{"formula": "Co2CrGa", "sg": "Fm-3m", "case": "Cr-site Fe, 1 in 8", "xc": "PBEsol", "density of states within about 0.4 eV of the Fermi energy [states/eV per atom]": 0.908, "electron spin polarization in an energy window around EF [%]": 77.50, "total spin magnetic moment of the cell [μB]": 26.11, "maximum local spin moment [μB]": 2.773}
{"formula": "Ga2MoNi9", "sg": "P4/mmm", "case": "neutral Mo on the Ga site, 48-atom cell", "xc": "r²SCAN", "average nearest-neighbor outward relaxation at the defect site [Å]": -0.007, "maximum host-atom displacement [Å]": 0.034}
{"formula": "monoclinic HfO2", "sg": "P21/c", "case": "(110) surface, 3.6 Å film", "xc": "TM", "E_vac − E_CBM [eV]": 2.66, "experimental value": "HfO2 (phase not stated): electron affinity 2.5 eV"}
{"formula": "Sn4PtS2Se8", "sg": "P3m1", "xc": "SCAN0", "calculated widest band gap in the vicinity of the Fermi level [eV]": 1.506, "calculated electronic gap between occupied and empty levels [eV]": 1.506}
{"formula": "ordered RuGe0.125Si0.875", "sg": "P4/mmm", "case": "neutral vacant Si site (site 5 of 5), 32-atom cell", "xc": "PBEsol", "density of states within about 0.4 eV of the Fermi energy [states/eV per atom]": 0.301}
{"formula": "Al4GaPt", "sg": "I41/amd", "xc": "r2SCAN+SOC", "heat of formation [eV/atom]": -0.55}
{"formula": "Br4CoCu2 (101)", "sg": "I-42m", "case": "4.9 Å film", "xc": "HSE06", "surface energy [J/m^2]": 0.07}
{"formula": "orthorhombic AlPdY", "xc": "r²SCAN", "density of states within about 0.4 eV of the Fermi energy [states/eV per atom]": 0.482}